Q: What does r²SCAN give for Fe5Ni6Cu [Cmmm]?
A: The Fermi-level density of states is 0.57 per eV per atom.

Q: What does r2SCAN+rVV10 give for BiSb2Se4 [Cmcm]?
A: The minimum antimony–selenium bond distance d_min is 2.78 Å and the minimum bismuth–selenium bond distance d_min is 2.82 Å.

Q: What does r²SCAN give for TlAc3O6 [Cmc21]?
A: The average Tl Bader charge is 1.36 e, the average Ac Bader charge is 2.26 e and the average O Bader charge is -1.36 e.

Task: estimate the r²SCAN result for ScMgAg₃ [Cmcm].
Answer: reflectivity (450 nm) 46 %, reflectivity (550 nm) 53 %, reflectivity (633 nm) 56 % and reflectivity (650 nm) 56 %

Q: What does r²SCAN give for TaPd₂Pt₄ [C2/m]?
A: The ΔHf is -0.43 eV atom⁻¹.

Q: What does r²SCAN give for VRh₄Pt₄ [I4/mmm]?
A: The nearest-neighbour Rh–Rh distance is 2.60 Å, the minimum vanadium–rhodium bond distance d_min is 2.65 Å and the minimum vanadium–platinum bond distance d_min is 2.66 Å.

Q: What does HSE06 give for Ba3Al2S6 [C2/c]?
A: The calculated bandgap energy is 4.02 eV.

Task: estimate the r²SCAN result for NiAgZn₄ [C2/m].
Answer: Fermi-level density of states 0.28 per eV per atom